DFT results

Compound, Case, Theory, Remark, Result
Cl-covered Si(001)-2×1, "reaction H(g) + Cl* → HCl(g) (abstraction by a radical) at a surface Si atom, 2.36 nm² cell", transition-state theory on rev-vdW-DF2//r2SCAN+rVV10, r2SCAN+rVV10 missed its lab check on barriers, "log rate (base 10, s⁻¹ per free site) with the gas at 1 Torr as the initial state, at 400 °C 5.3; log rate (base 10, s⁻¹ per free site) with the gas at 1 Torr as the initial state, at 600 °C 5.5"
"silanol-terminated SiO₂(101) in the α-cristobalite structure, αOH = 4.9 OH/nm² (single silanols only)", "reaction O-Hf(NEt2)3* + H2S → O-Hf(NEt2)2(SH)* + HNEt2 (co-reactant's ligand exchange; following O-H* + Hf(NEt2)4 → O-Hf(NEt2)3* + HNEt2; the grafted Hf is bonded to one O and one OH of the surface), surface cell area 1.63 nm²", transition-state theory on r2SCAN+rVV10, this method missed its lab check on barriers; a higher saddle may lie on the way; a lower path may exist, "log rate (base 10, s⁻¹ per free site) with the gas at 1 Torr as the initial state, at 100 °C -2.1; log rate (base 10, s⁻¹ per free site) with the gas at 1 Torr as the initial state, at 200 °C -1.0; log rate (base 10, s⁻¹ per free site) with the gas at 1 Torr as the initial state, at 300 °C -0.3; log rate (base 10, s⁻¹ per free site) with the gas at 1 Torr as the initial state, at 400 °C 0.2; log₁₀ of the first-order rate constant for reaction from the adsorbed state, in s⁻¹, at 100 °C 2.6; log₁₀ of the first-order rate constant for reaction from the adsorbed state, in s⁻¹, at 200 °C 4.8"
β-Si₃N₄(0001) with OH and NH coverages of 6.0 and 6.0 nm⁻², "etch step (*N)2(*NH)SiF + HF(g) → (*N)(*NH)SiF2 + *NH (HF breaking the Si-N back bond (to *N)), 1.50 nm² supercell", transition-state theory on HSE06-D3(BJ)//r2SCAN+rVV10, "r2SCAN+rVV10 missed its lab check on barriers; the saddle may be that of another motion; the surface is metastable, as it has a lower form", log10 of the rate of passage through the TS in s⁻¹ per free site from the gas-phase reactant at 1 Torr and 25 °C -13.7; log10 of the rate of passage through the TS in s⁻¹ per free site from the gas-phase reactant at 1 Torr and 250 °C -7.0; log10 of the rate of passage through the TS in s⁻¹ per free site from the gas-phase reactant at 1 Torr and 600 °C -3.5; base-10 logarithm of the first-order rate constant in s⁻¹ for reaction of the adsorbed reactant at 25 °C -11.2; base-10 logarithm of the first-order rate constant in s⁻¹ for reaction of the adsorbed reactant at 250 °C -1.5; base-10 logarithm of the first-order rate constant in s⁻¹ for reaction of the adsorbed reactant at 600 °C 3.7
clean GaAs(001) β2(2×4), "reaction PH3(g) → PH2* + H* (dissociative adsorption) at the two atoms of one dimer (bare As and bare As), first-layer dimer, supercell area 2.55 nm²", transition-state theory on ωB97M-V//r2SCAN+rVV10, r2SCAN+rVV10 missed its lab check on barriers, "log rate (base 10, s⁻¹ per free site) with the gas at 1 Torr as the initial state, at 400 °C -6.0; log rate (base 10, s⁻¹ per free site) with the gas at 1 Torr as the initial state, at 550 °C -4.5; log rate (base 10, s⁻¹ per free site) with the gas at 1 Torr as the initial state, at 700 °C -3.3; log₁₀ of the first-order rate constant for reaction from the adsorbed state, in s⁻¹, at 400 °C -1.0; log₁₀ of the first-order rate constant for reaction from the adsorbed state, in s⁻¹, at 550 °C 1.4; log₁₀ of the first-order rate constant for reaction from the adsorbed state, in s⁻¹, at 700 °C 3.1"
amorphous HfF₄, "ligand transfer F* + HCl → Cl* + HF, which hands Cl to a top Hf atom (originally bonded to 6 F), surface unit cell of 1.39 nm²", transition-state theory on r2SCAN+rVV10, this method missed its lab check on barriers; one site of one small amorphous model; the products lie above the transition state, "lg(r/s⁻¹) per free surface site at 250 °C, starting from the gas at a pressure of 1 Torr 4.7; lg(r/s⁻¹) per free surface site at 350 °C, starting from the gas at a pressure of 1 Torr 4.3; log10 of the first-order rate constant in s⁻¹ for reaction of the adsorbed reactant at 150 °C 9.6; log10 of the first-order rate constant in s⁻¹ for reaction of the adsorbed reactant at 250 °C 10.2; log10 of the first-order rate constant in s⁻¹ for reaction of the adsorbed reactant at 350 °C 10.6"
Cl-covered Si(001)-2×1, "reaction P(SiH3)3(g) + Cl* → P(SiH3)2* + SiH3Cl(g) (exchange with a surface group; the two bonds swap partners) at a surface Ge atom next to Si, 2.36 nm² cell", transition-state theory on rev-vdW-DF2//r2SCAN+rVV10, not checked against measurements, "log rate (base 10, s⁻¹ per free site) with the gas at 1 Torr as the initial state, at 400 °C -6.9; log rate (base 10, s⁻¹ per free site) with the gas at 1 Torr as the initial state, at 600 °C -5.6; log rate (base 10, s⁻¹ per free site) with the gas at 1 Torr as the initial state, at 800 °C -4.7; log rate (base 10, s⁻¹ per free site) with the gas at 1 Torr as the initial state, at 1000 °C -4.1; log₁₀ of the first-order rate constant for reaction from the adsorbed state, in s⁻¹, at 400 °C 2.4; log₁₀ of the first-order rate constant for reaction from the adsorbed state, in s⁻¹, at 600 °C 4.0"
Ge(001)-(2×1)-H surface, "reaction Ge2H6(g) + H* → GeH3* + GeH4(g) (exchange with a surface group; the molecule's Ge atom gives one of its own H atoms to the leaving group, and takes the surface's) at a surface Ge atom, surface cell area 2.56 nm²", transition-state theory on RPBE//r2SCAN+rVV10, not checked against measurements, "log rate (base 10, s⁻¹ per free site) with the gas at 1 Torr as the initial state, at 300 °C -11.3; log rate (base 10, s⁻¹ per free site) with the gas at 1 Torr as the initial state, at 400 °C -9.1; log rate (base 10, s⁻¹ per free site) with the gas at 1 Torr as the initial state, at 500 °C -7.5"
"chlorinated monoclinic HfO2(-111), with 9.2 Cl per nm²", "ligand transfer Cl* + CH3COOH → CH3COO* + HCl, which hands CH3COO to a top Hf atom (originally bonded to 4 O and 3 Cl), 1.31 nm² cell", transition-state theory on rev-vdW-DF2//r2SCAN+rVV10, r2SCAN+rVV10 missed its lab check on barriers; includes the strain of a crowded layer, "lg(r/s⁻¹) per free surface site at 150 °C, starting from the gas at a pressure of 1 Torr -6.9; lg(r/s⁻¹) per free surface site at 250 °C, starting from the gas at a pressure of 1 Torr -5.6; lg(r/s⁻¹) per free surface site at 350 °C, starting from the gas at a pressure of 1 Torr -4.7; log10 of the first-order rate constant in s⁻¹ for reaction of the adsorbed reactant at 150 °C -0.2; log10 of the first-order rate constant in s⁻¹ for reaction of the adsorbed reactant at 250 °C 2.2; log10 of the first-order rate constant in s⁻¹ for reaction of the adsorbed reactant at 350 °C 3.8"
adsorbate-free anatase TiO₂(101), "etch step SF6(g) → F (on 1 Ti) + SF5 (on 1 O) (SF6 breaking its S-F bond), surface unit cell of 1.16 nm²", transition-state theory on r2SCAN+rVV10, not checked against measurements, "lg(r/s⁻¹) per free surface site at 25 °C, starting from the gas at a pressure of 1 Torr -32.5; lg(r/s⁻¹) per free surface site at 250 °C, starting from the gas at a pressure of 1 Torr -17.4; lg(r/s⁻¹) per free surface site at 600 °C, starting from the gas at a pressure of 1 Torr -9.1; log10 of the first-order rate constant in s⁻¹ for reaction of the adsorbed reactant at 25 °C -27.5; log10 of the first-order rate constant in s⁻¹ for reaction of the adsorbed reactant at 250 °C -10.2; log10 of the first-order rate constant in s⁻¹ for reaction of the adsorbed reactant at 600 °C -1.0"
H-capped InP(001)-2×2, "reaction Zn(CH3)2(g) + H* → ZnCH3* + CH4(g) (exchange with a surface group; the molecule's C atom bonds to the surface group's H atom, and the rest of the molecule stays on the surface) at a surface P atom, a single H on every dimer, surface cell of 1.39 nm²", transition-state theory on rev-vdW-DF2//r2SCAN+rVV10, not checked against measurements, "log rate (base 10, s⁻¹ per free site) with the gas at 1 Torr as the initial state, at 400 °C -2.5; log rate (base 10, s⁻¹ per free site) with the gas at 1 Torr as the initial state, at 550 °C -1.7; log rate (base 10, s⁻¹ per free site) with the gas at 1 Torr as the initial state, at 700 °C -1.0; log₁₀ of the first-order rate constant for reaction from the adsorbed state, in s⁻¹, at 400 °C 5.1; log₁₀ of the first-order rate constant for reaction from the adsorbed state, in s⁻¹, at 550 °C 6.4; log₁₀ of the first-order rate constant for reaction from the adsorbed state, in s⁻¹, at 700 °C 7.3"
clean Si(001)-(2×1) with one subsurface As atom just below the reaction site, "reaction SiH3CH3(g) → SiH2CH3* + H* (dissociative adsorption) at the two atoms of one dimer (bare Si and bare Si), surface cell area 2.36 nm²", transition-state theory on r2SCAN+rVV10, this method missed its lab check on barriers, "log rate (base 10, s⁻¹ per free site) with the gas at 1 Torr as the initial state, at 400 °C 2.5; log rate (base 10, s⁻¹ per free site) with the gas at 1 Torr as the initial state, at 600 °C 2.3; log rate (base 10, s⁻¹ per free site) with the gas at 1 Torr as the initial state, at 800 °C 2.3; log rate (base 10, s⁻¹ per free site) with the gas at 1 Torr as the initial state, at 1000 °C 2.3"